{"compound": "Cd3BeO4", "space_group": "Pmn21", "method": "G0W0@r2SCAN (with r2SCAN's spin-orbit coupling added)", "computed direct QP gap (G₀W₀+SOC) [eV]": 1.99, "computed minimum direct gap minus fundamental gap from G0W0 with spin-orbit coupling [eV]": 0.00}
{"compound": "Sc2AlN", "space_group": "P63/mmc", "method": "DFT-r2SCAN", "enthalpy of formation [eV atom⁻¹]": -1.2}
{"compound": "MgAgAs-type HoPdSb", "system": "Pd-site vacancy", "method": "the study of a defect (r2SCAN, against HSE06's band edges)", "mid-gap defect formation energy in the most favourable chemical-potential limit [eV]": 0.35}
{"compound": "Ca3Y2Si3O12", "space_group": "I41/acd", "method": "r2SCAN+U, at the ground state's structure", "estimated depth of the Ce³⁺ 5d level below the conduction band edge [eV]": 0.54}